crystal & system & functional & result \\
\hline
the second transition state in the aqueous cleavage of the Si-O bond of SiF-O at a corner of the cage Si4O6, whose other corners bear H (a cluster model of SiO2) by water (helped by H3PO4) & 3 further explicit waters, etchant at 1 mol/L, associative path; at this point: 2 H transfers & B3LYP-D4/C-PCM & distance between the central Si and the leaving O 1.703 Å; imag. freq. (abs. value) 326 cm-1 \\
gas-phase conversion of SiHCl2OH to SiCl2(OH)2 via protonolysis by H2O with release of H2 & - & ωB97X-D3(BJ) & length of the new silicon–oxygen bond in the first reaction product 1.62 Å; Si–O Mayer bond order in the first product (new bond) 1.32; partial atomic charge (Hirshfeld) on Si in product 1 0.47 e; newly formed H–H bond length in the second product 0.76 Å; order of the new H–H bond in the second reaction product from Mayer analysis 1.00 \\
the third intermediate in the aqueous cleavage of the Si-O bond of SiF3-OSi(OH)3 (a cluster model of SiO2) by water & 4 further explicit waters, in pure water, associative path; at this point: adduct & B3LYP-D4/C-PCM & distance between the central Si and the leaving O 1.903 Å \\
transition state 4 for F⁻-mediated Si-O bond scission in SiF3-OSi(OH)3, a cluster model of SiO2, in aqueous solution & 2 further explicit waters, etchant at 1 mol/L, associative path; at this point: Si-O breaks & B3LYP-D4/C-PCM & distance between the central Si and the leaving O 2.431 Å; imag. freq. (abs. value) 54 cm-1 \\
first intermediate in the aqueous cleavage of the Si-O bond of Si(CH3)2(OH)-OSi(OH)3 (a cluster model of a low-k organosilicate) by HF with H3PO4 & 3 further explicit waters, etchant at 1 mol/L, its parts already together, associative path; at this point: adduct & B3LYP-D4/C-PCM & distance between the central Si and the leaving O 1.672 Å; d(Si–F) of the new bond 1.746 Å; angle θ between the newly formed bond and the bond to the leaving group (LG) 92 ° \\
fourth transition state in the aqueous cleavage of the Si-O bond of SiF-O at a corner of the prism Si6O9, on the edge between its two triangles, whose other corners bear H (a cluster model of SiO2) by HF & 3 further explicit waters, etchant at 1 mol/L, associative path; at this point: Si-O breaks & B3LYP-D4/C-PCM & distance between the central Si and the leaving O 3.142 Å; imag. freq. (abs. value) 36 cm-1 \\
reactant complex of the gas-phase silylation Ir(acac)(CO)2 + Si2Cl6 → Ir(SiCl3)(CO)2 + SiCl3OC(CH3)(CHC(CH3)(O)) & singlet; acac: acetylacetonate & ωB97X-D3(BJ) & Si-O bond distance (bond that forms during the reaction) 4.03 Å; MBO(Si–O) for the bond formed during the reaction 0.00 \\
second transition state in the aqueous cleavage of the Si-O bond of Si(OH)3-OH by OH⁻ & 4 further explicit waters, etchant at 1 mol/L, associative path; at this point: Si-O breaks & B3LYP-D4/C-PCM & distance between the central Si and the leaving O 2.367 Å; imag. freq. (abs. value) 182 cm-1 \\
the second transition state in the aqueous cleavage of the Si-O bond of Si(OH)2-O in the ring Si(OH)2O(SiH2O)4 (a cluster model of SiO2) by H3PO4 with H3O⁺ & 3 further explicit waters, etchant at 1 mol/L, its parts already together, associative path; at this point: H transfer & B3LYP-D4/C-PCM & distance between the central Si and the leaving O 1.857 Å; imag. freq. (abs. value) 559 cm-1 \\
TS1 structure for attack of H3PO4 on Si(OSiH3)(OH)2-OSiH3 (a molecular model of SiO2) leading to Si–O cleavage in water & 6 further explicit waters, etchant at 1 mol/L, associative path; at this point: Si-O forms & B3LYP-D4/C-PCM & distance between the central Si and the leaving O 1.651 Å; imag. freq. (abs. value) 109 cm-1; Si···O distance for the bond being formed 2.296 Å; ∠(incoming group···central atom–leaving group) 83 ° \\
intermediate in the aqueous cleavage of the Si-O bond of Si(OH)3-OH by F⁻ & 1 further explicit water, etchant at 1 mol/L, associative path; at this point: adduct & B3LYP-D4/C-PCM & distance between the central Si and the leaving O 1.746 Å; d(Si–F) of the new bond 1.776 Å; angle θ between the newly formed bond and the bond to the leaving group (LG) 178 ° \\
the first transition state in the aqueous cleavage of the Si-O bond of SiF-O at a corner of the prism Si6O9, on the edge between its two triangles, whose other corners bear H (a cluster model of SiO2) by acid hydrolysis with H3O⁺ & 3 further explicit waters, etchant at 1 mol/L, associative path; at this point: Si-O forms & B3LYP-D4/C-PCM & distance between the central Si and the leaving O 1.631 Å; imag. freq. (abs. value) 103 cm-1; Si···O distance for the bond being formed 2.360 Å; ∠(incoming group···central atom–leaving group) 82 ° \\
third transition state in the aqueous cleavage of the Si-O bond of Si(OSi(OH)3)2(OH)-OSi(OH)3 (a cluster model of SiO2) by water (helped by H3PO4) & 3 further explicit waters, etchant at 1 mol/L, associative path; at this point: Si-O breaks & B3LYP-D4/C-PCM & distance between the central Si and the leaving O 2.284 Å; imag. freq. (abs. value) 125 cm-1 \\
the first transition state in the aqueous cleavage of the Si-O bond of Si(OH)3-OH by water & 6 further explicit waters, in pure water, associative path; at this point: Si-O forms and H transfer & B3LYP-D4/C-PCM & distance between the central Si and the leaving O 1.737 Å; imag. freq. (abs. value) 411 cm-1; Si···O distance for the bond being formed 1.858 Å; ∠(incoming group···central atom–leaving group) 175 ° \\
the second intermediate in the aqueous cleavage of the Si-O bond of Si(OSiH3)(OH)2-OSiH3 (a cluster model of SiO2) by HF2⁻ & 6 further explicit waters, etchant at 1 mol/L, associative path; at this point: adduct & B3LYP-D4/C-PCM & distance between the central Si and the leaving O 2.001 Å; d(Si–F) of the new bond 1.679 Å; angle θ between the newly formed bond and the bond to the leaving group (LG) 177 ° \\
first intermediate species in the mechanism by which HF2⁻ splits the Si–O linkage of Si(OH)2F–OSiH3 (a molecular cluster model of SiO2) in water & 4 further explicit waters, etchant at 1 mol/L, associative path; at this point: adduct & B3LYP-D4/C-PCM & distance between the central Si and the leaving O 1.679 Å \\
the first transition state in the aqueous cleavage of the Si-O bond of Si(OSiH3)(OH)2-OH (a cluster model of SiO2) by acid hydrolysis with H3O⁺ & 3 further explicit waters, etchant at 1 mol/L, associative path; at this point: Si-O forms and H transfer & B3LYP-D4/C-PCM & distance between the central Si and the leaving O 1.770 Å; imag. freq. (abs. value) 469 cm-1; Si···O distance for the bond being formed 1.980 Å; ∠(incoming group···central atom–leaving group) 177 ° \\
gas-phase conversion of SiCl(CH3)3 to SiCl(CH3)2(OCH2CH3) via protonolysis by CH3CH2OH with release of CH4 & - & ωB97X-D3(BJ) & length of the new silicon–oxygen bond in the first reaction product 1.64 Å; Si–O Mayer bond order in the first product (new bond) 1.20; partial atomic charge (Hirshfeld) on Si in product 1 0.43 e; H–C internuclear separation for the new bond in the second-listed product 1.10 Å; MBO(H–C) for the new bond in the second product 1.00 \\
third intermediate in the aqueous cleavage of the Si-O bond of Si(OH)2F-OSi(OH)3 (a cluster model of SiO2) by acid hydrolysis with H3O⁺ & 1 further explicit water, etchant at 1 mol/L, associative path; at this point: adduct & B3LYP-D4/C-PCM & distance between the central Si and the leaving O 1.993 Å \\
first transition state in the aqueous cleavage of the Si-O bond of Si(CH=CH2)(CH3)2-OSiH3 (a cluster model of a silylated oxide or low-k film) by HF2⁻ & 3 further explicit waters, etchant at 1 mol/L, associative path; at this point: Si-F forms and 2 H transfers & B3LYP-D4/C-PCM & distance between the central Si and the leaving O 1.772 Å; imag. freq. (abs. value) 100 cm-1; Si···F distance for the bond being formed 2.181 Å; ∠(incoming group···central atom–leaving group) 177 ° \\
first intermediate in the aqueous cleavage of the Si-O bond of Si(OH)F2-OSi(OH)3 (a cluster model of SiO2) by HF with HCl & 3 further explicit waters, etchant at 1 mol/L, its parts already together, associative path; at this point: adduct & B3LYP-D4/C-PCM & distance between the central Si and the leaving O 1.651 Å \\
second TS in the aqueous Si-O bond-breaking reaction between H3PO4 and the Si(OH)F2-OSiH3 cluster model of SiO2 & 6 further explicit waters, etchant at 1 mol/L, associative path; at this point: H transfer & B3LYP-D4/C-PCM & distance between the central Si and the leaving O 1.866 Å; imag. freq. (abs. value) 420 cm-1 \\
third transition state in the aqueous cleavage of the Si-O bond of Si(CH3)F2-OSiH3 (a cluster model of a low-k organosilicate) by H3PO4 & 3 further explicit waters, etchant at 1 mol/L, associative path; at this point: Si-O breaks & B3LYP-D4/C-PCM & distance between the central Si and the leaving O 2.261 Å; imag. freq. (abs. value) 102 cm-1 \\
the second intermediate in the aqueous cleavage of the Si-O bond of SiF3-OSi(OH)3 (a cluster model of SiO2) by H3PO4 & 1 further explicit water, etchant at 1 mol/L, associative path; at this point: adduct & B3LYP-D4/C-PCM & distance between the central Si and the leaving O 1.708 Å \\